## NaYbP$_{2}$S$_{6}$ (P$\bar{1}$, no. 2)
revPBE+D3 results
m$_{spin}$(Yb): 0.54 Bohr magnetons

## AuI (P42/ncm)
MACE-MPA-0 (a learned potential that was trained on PBE), at its own relaxed structure and not DFT's results
formation energy: -0.08 eV/atom
experiment: formation enthalpy = 0 eV/atom (298 K)

## åkermanite (Ca$_{2}$MgSi$_{2}$O$_{7}$)
DFT-r2SCAN results
formation energy: -3.23 eV/atom
experiment: formation enthalpy = -3.347 eV/atom (akermanite, 298 K)

## Ni$_{3}$B (Pnma, no. 62)
revPBE+D3 results
formation energy: -0.29 eV/atom
experiment: formation enthalpy = -88.9 kJ/mol (orthorhombic, 298 K)